{"formula": "Ca2SrTe3", "sg": "P-3m1, trigonal", "xc": "r²SCAN", "lowest photon energy hν with α ≥ 10 μm⁻¹ [eV]": 3.065, "power reflection coefficient at 589 nm [%]": 20.65, "RI at 589 nm": 2.666, "k at 589 nm": 0.000, "RI at 193 nm": 1.871, "k at 193 nm": 1.891}
{"formula": "CsPbI3 (cesium lead iodide)", "sg": "Cmcm, orthorhombic", "case": "+0.8% biaxial strain in the (001) plane", "xc": "GGA-PBEsol", "lowest photon energy hν with α ≥ 10 μm⁻¹ [eV]": 2.564, "power reflection coefficient at 589 nm [%]": 22.39, "RI at 589 nm": 2.796, "k at 589 nm": 0.002, "RI at 193 nm": 1.824, "k at 193 nm": 1.218, "experiment": "unstrained CsPbI3 (phase not stated): refractive index 2.46 (at 435 nm)"}
{"formula": "AgBC4N4 (silver tetracyanoborate)", "sg": "P-43m, cubic", "case": "+1.6% biaxial strain in the (001) plane", "xc": "GAM", "lowest photon energy hν with α ≥ 10 μm⁻¹ [eV]": 4.725, "power reflection coefficient at 589 nm [%]": 6.246, "RI at 589 nm": 1.666, "k at 589 nm": 0.000, "RI at 193 nm": 2.013, "k at 193 nm": 0.015}
{"formula": "Mo2CdCaO8", "sg": "I-4, tetragonal", "xc": "HSE", "lowest photon energy hν with α ≥ 10 μm⁻¹ [eV]": 5.058, "power reflection coefficient at 589 nm [%]": 13.59, "RI at 589 nm": 2.168, "k at 589 nm": 0.000, "RI at 193 nm": 1.936, "k at 193 nm": 1.167}
{"formula": "Ti2La2O5Se2", "sg": "I4/mmm, tetragonal", "case": "on the lattice of La2Hf2O5Se2", "xc": "B3PW91", "lowest photon energy hν with α ≥ 10 μm⁻¹ [eV]": 3.435, "power reflection coefficient at 589 nm [%]": 19.81, "RI at 589 nm": 2.604, "k at 589 nm": 0.009, "RI at 193 nm": 1.890, "k at 193 nm": 1.407}
{"formula": "KCs2SbF6", "sg": "Fm-3m, cubic", "xc": "TASK", "lowest photon energy hν with α ≥ 10 μm⁻¹ [eV]": 5.789, "power reflection coefficient at 589 nm [%]": 3.992, "RI at 589 nm": 1.499, "k at 589 nm": 0.000, "RI at 193 nm": 0.327, "k at 193 nm": 1.115}
{"formula": "Zn5MgS4Te2", "sg": "R3, rhombohedral", "xc": "GW (G0W0@r²SCAN)", "lowest photon energy hν with α ≥ 10 μm⁻¹ [eV]": 4.264, "power reflection coefficient at 589 nm [%]": 17.80, "RI at 589 nm": 2.460, "k at 589 nm": 0.000, "RI at 193 nm": 2.910, "k at 193 nm": 1.784}
{"formula": "ZnCdTe2", "sg": "P-4m2, tetragonal", "case": "+1% uniaxial strain along [110]", "xc": "GGA-PBEsol", "lowest photon energy hν with α ≥ 10 μm⁻¹ [eV]": 2.167, "power reflection coefficient at 589 nm [%]": 33.04, "RI at 589 nm": 3.656, "k at 589 nm": 0.402, "RI at 193 nm": 1.166, "k at 193 nm": 2.286}
{"formula": "AgLiSiSSe2", "sg": "P2_1, monoclinic", "xc": "GGA-PBEsol", "lowest photon energy hν with α ≥ 10 μm⁻¹ [eV]": 2.311, "power reflection coefficient at 589 nm [%]": 28.71, "RI at 589 nm": 3.303, "k at 589 nm": 0.135, "RI at 193 nm": 2.289, "k at 193 nm": 1.660}
{"formula": "β-ytterbium borate", "xc": "HSEsol", "lowest photon energy hν with α ≥ 10 μm⁻¹ [eV]": 8.186, "power reflection coefficient at 589 nm [%]": 7.292, "RI at 589 nm": 1.740, "k at 589 nm": 0.000, "RI at 193 nm": 1.950, "k at 193 nm": 0.000, "experiment": "YbBO3 (phase not stated): refractive index 1.822 (at 589 nm, greatest principal value)"}
{"formula": "Zn2PbCs2S4", "sg": "C2/m, monoclinic", "case": "-0.8% biaxial strain in the (001) plane", "xc": "r²SCAN", "lowest photon energy hν with α ≥ 10 μm⁻¹ [eV]": 3.431, "power reflection coefficient at 589 nm [%]": 19.10, "RI at 589 nm": 2.553, "k at 589 nm": 0.000, "RI at 193 nm": 1.760, "k at 193 nm": 1.326}
{"formula": "Au2SiSe3", "sg": "Cmc2_1, orthorhombic", "xc": "revPBE0", "lowest photon energy hν with α ≥ 10 μm⁻¹ [eV]": 3.777, "power reflection coefficient at 589 nm [%]": 19.44, "RI at 589 nm": 2.577, "k at 589 nm": 0.000, "RI at 193 nm": 2.243, "k at 193 nm": 2.003}
{"formula": "SiSn", "sg": "P6_3mc, hexagonal", "xc": "r²SCAN", "lowest photon energy hν with α ≥ 10 μm⁻¹ [eV]": 1.955, "power reflection coefficient at 589 nm [%]": 44.25, "RI at 589 nm": 4.835, "k at 589 nm": 0.802, "RI at 193 nm": 0.781, "k at 193 nm": 2.406}
{"formula": "ZrTiO4", "sg": "C2/m, monoclinic", "xc": "mBJ", "lowest photon energy hν with α ≥ 10 μm⁻¹ [eV]": 4.204, "power reflection coefficient at 589 nm [%]": 13.57, "RI at 589 nm": 2.167, "k at 589 nm": 0.000, "RI at 193 nm": 2.243, "k at 193 nm": 1.229, "experiment": "ZrTiO4 (Pbcn): refractive index 2.2 (film, at 500 nm)"}
{"formula": "AgCN (silver cyanide)", "sg": "P6mm, hexagonal", "xc": "r²SCAN+D3(BJ)", "remark": "doubtful: it relaxed to a cell whose proportions differ from the given one's by over 8%", "lowest photon energy hν with α ≥ 10 μm⁻¹ [eV]": 2.689, "power reflection coefficient at 589 nm [%]": 16.44, "RI at 589 nm": 2.364, "k at 589 nm": 0.000, "RI at 193 nm": 1.859, "k at 193 nm": 0.668, "experiment": "AgCN (R3m): refractive index 1.94 (at 589 nm, greatest principal value)"}
{"formula": "HgMg5S4Se2", "sg": "P3m1, trigonal", "case": "-4.5% biaxial strain in the (11-20) plane, other dimensions held", "xc": "LAK", "lowest photon energy hν with α ≥ 10 μm⁻¹ [eV]": 4.091, "power reflection coefficient at 589 nm [%]": 16.23, "RI at 589 nm": 2.349, "k at 589 nm": 0.039, "RI at 193 nm": 3.025, "k at 193 nm": 0.892}